1. SnGe2O6 [C222], on the lattice of SnSi2O6: PBEsol CBM effective mass 0.43 mₑ